Simulation summary

compound  symmetry  theory  result
PtPdCo₆Si₄  Pm  GGA-PBEsol  density of states within about 0.4 eV of the Fermi level 0.825 states/eV per atom; spin polarisation near the Fermi level -19.73 %; largest spin moment on one atom 0.599 μB
Ca2In  Pnma  optB88-vdW  density of states within about 0.4 eV of the Fermi level 0.812 states/eV per atom